First-principles data

| crystal | system | method | remark | molecular desorption activation energy from the local Arrhenius slope at 250 °C [eV] | lg(k_des/s⁻¹), molecular desorption, T = 150 °C | lg(k_des/s⁻¹), molecular desorption, T = 250 °C | lg(k_des/s⁻¹), molecular desorption, T = 350 °C |
|---|---|---|---|---|---|---|---|
| bare TiN(100) surface | bis(ethylcyclopentadienyl)ruthenium adsorbed on a full inhibitor layer of CF3COOH (bound by CF3COOH → C2O2F3* + ½ H2; 5.6 per nm²), in-plane cell area 1.78 nm² | transition-state theory on optB88-vdW//r2SCAN+rVV10 | not checked against measurements; with estimated vibrations | 0.91 | 7.3 | 9.4 | 10.8 |